First-principles data

| crystal | symmetry | system | method | result | experiment |
|---|---|---|---|---|---|
| Al4PAs2Sb | Pm, monoclinic | -2.25% biaxial strain parallel to (010), zero out-of-plane strain | GGA-PBEsol | lowest optical phonon at the zone centre (negative if imaginary) 40.38 cm⁻¹ | - |
| gray selenium | - | - | GGA-PBE | lowest optical phonon at the zone centre (negative if imaginary) 89.26 cm⁻¹ | - |
| wurtzite InN | P63mc | -0.75% biaxial strain in the (11-20) plane | MACE-MPA-0 (machine-learned potential) | lowest optical phonon at the zone centre (negative if imaginary) 90.29 cm⁻¹ | - |
| wurtzite ZnS | P63mc | - | GGA-PBE | lowest optical phonon at the zone centre (negative if imaginary) 67.01 cm⁻¹; mean electronic relative permittivity 5.845; long-wavelength refractive index (mean over directions) 2.418; birefringence (extraordinary less ordinary index) 0.024 | ZnS (sphalerite, F-43m): refractive index 2.37 (at 589 nm, mineral); ZnS (wurtzite, P63mc): size of the birefringence 0.004 (single crystal, at 1400 nm); ZnS (zincblende, F-43m): electronic permittivity 5.07 |
| BAs | P63/mmc | - | GFN1-xTB (tight binding) | lowest optical phonon at the zone centre (negative if imaginary) -204.9 cm⁻¹ | - |
| Ge2Sb2STe4 | Cm, monoclinic | - | PET-OMAD-S (machine-learned potential) | lowest optical phonon at the zone centre (negative if imaginary) -138.2 cm⁻¹ | - |
| Co2TiZrAs2 | P-4m2, tetragonal | - | r²SCAN | lowest optical phonon at the zone centre (negative if imaginary) 141.5 cm⁻¹; mean electronic relative permittivity 17.47; long-wavelength refractive index (mean over directions) 4.179 | - |
| ordered CdS0.5Se0.5 | R3m, rhombohedral | -2% biaxial strain parallel to (0001) | GGA-PBEsol | lowest optical phonon at the zone centre (negative if imaginary) 34.22 cm⁻¹ | - |
| Na3InF6 (sodium hexafluoroindate) | Fm-3m, cubic | P = 5 GPa | LDA | lowest optical phonon at the zone centre (negative if imaginary) -167.4 cm⁻¹ | - |
| HfSiO4 (hafnium silicate) | P-421m, tetragonal | - | GGA-PBE | lowest optical phonon at the zone centre (negative if imaginary) 92.54 cm⁻¹; mean electronic relative permittivity 4.313; long-wavelength refractive index (mean over directions) 2.077; birefringence (extraordinary less ordinary index) 0.103 | HfSiO4 (phase not stated): electronic permittivity 3.8 |
| Cu2CN2 | I4/mmm, tetragonal | - | r²SCAN | lowest optical phonon at the zone centre (negative if imaginary) 30.44 cm⁻¹ | - |
| SnZrSr2O6 | P4/m, tetragonal | - | rigid-ion Morse (force field) | lowest optical phonon at the zone centre (negative if imaginary) 81.78 cm⁻¹ | - |
| ordered Mg0.5Zn0.5O | P3m1, trigonal | -1.5% biaxial strain parallel to (0001) | GGA-PBEsol | lowest optical phonon at the zone centre (negative if imaginary) 124.6 cm⁻¹; mean electronic relative permittivity 3.775; long-wavelength refractive index (mean over directions) 1.943 | - |
| B20 CoSi | P213 | +1.6% biaxial strain in the (111) plane | GGA-PBEsol | lowest optical phonon at the zone centre (negative if imaginary) 189.2 cm⁻¹ | - |
| Na2NiO2 | Immm | +2% uniaxial strain along [100] | LDA | lowest optical phonon at the zone centre (negative if imaginary) 150.2 cm⁻¹ | - |
| wurtzite zinc selenide | - | -2.4% biaxial strain parallel to (10-10) | PET-OMAD-S (machine-learned potential) | lowest optical phonon at the zone centre (negative if imaginary) 47.60 cm⁻¹ | - |
| MoSi2-type Al2Os | - | -1.6% biaxial strain parallel to (001) | r²SCAN | lowest optical phonon at the zone centre (negative if imaginary) 264.3 cm⁻¹ | - |
| Ga6As5Sb | Cm | - | PET-OMat-S (machine-learned potential) | lowest optical phonon at the zone centre (negative if imaginary) 42.82 cm⁻¹ | - |
| Ni3Pt5 | Cmm2, orthorhombic | - | MACE-MPA-0 (machine-learned potential) | lowest optical phonon at the zone centre (negative if imaginary) 74.45 cm⁻¹ | - |
| NbOI2 | C2 | -3% uniaxial strain along [001] | PBE+D3(BJ) | lowest optical phonon at the zone centre (negative if imaginary) 52.32 cm⁻¹ | - |
| TaTiN2 | P-6 | - | PET-OMat-S (machine-learned potential) | lowest optical phonon at the zone centre (negative if imaginary) 149.6 cm⁻¹ | - |
| Fe2NiSn | Ama2 | - | PET-OMat-S (machine-learned potential) | lowest optical phonon at the zone centre (negative if imaginary) 96.50 cm⁻¹ | - |
| K2LuCuI6 | Fm-3m | - | PET-OMat-S (machine-learned potential) | lowest optical phonon at the zone centre (negative if imaginary) -33.87 cm⁻¹ | - |
| GaZnFe6 | P2/m, monoclinic | - | MACE-MPA-0 (machine-learned potential) | lowest optical phonon at the zone centre (negative if imaginary) 53.39 cm⁻¹ | - |